Simulation summary

BEEF-vdW on rev-vdW-DF2 geometries predicts that an ordered monolayer of the thiol C2H6S (R-SH → RS* + ½ H2, R = ethyl) on clean Cu(111) single-crystal surface (5.21 molecules per square nanometre, with 2 in the computational cell) (remark: this kind of calculation missed its lab check; without the metal adatoms that real thiolates bind; such changes were mostly too negative) has an overlayer-induced change in work function ΔW of -1.25 eV.